* C4O6 (P2_1/c), at 4 GPa: HSE06+D3(BJ) (remark: without LO-TO splitting) highest Γ-point phonon frequency 1961 cm⁻¹
* AlGa3P2As2 (P3m1), ε_[1-100] = +2.4%, uniaxial: DFT-PBEsol (remark: without LO-TO splitting) highest Γ-point phonon frequency 412 cm⁻¹
* Nb2MgSi2 (P4/mbm): DFT-HSE06 (remark: without LO-TO splitting) highest Γ-point phonon frequency 457 cm⁻¹
* CuRhTe4 (P2/m), at 2 GPa: DFT-r2SCAN (remark: without LO-TO splitting) highest Γ-point phonon frequency 225 cm⁻¹
* Ir3Nb2Mg (P4/mmm): HISS (remark: without LO-TO splitting) highest Γ-point phonon frequency 335 cm⁻¹
* AuLiBa2As2 (P-6m2), -2% isotropic strain within the (10-10) plane: PET-OMat-S (machine-learned potential) (remark: without LO-TO splitting) highest Γ-point phonon frequency 352 cm⁻¹
* Hg3Mg3S5Te (P3m1), on the lattice of Cd3Mg3S5Te: DFT-PBEsol (remark: without LO-TO splitting) highest Γ-point phonon frequency 372 cm⁻¹
* Zr3STe3Se2 (P1): r2SCAN+D3(BJ) (remark: without LO-TO splitting) highest Γ-point phonon frequency 288 cm⁻¹